{"compound": "gaseous GaCl2(hfac)", "system": "name: dichloro(hexafluoroacetylacetonato)gallium", "method": "ωB97X-D3(BJ)", "r(Ga-Cl) (center to ligand) [Å]": 2.118, "r(Ga-O) (center to ligand) [Å]": 1.921, "angle Cl-Ga-Cl [deg]": 123, "angle Cl-Ga-O [deg]": 109, "angle O-Ga-O [deg]": 94}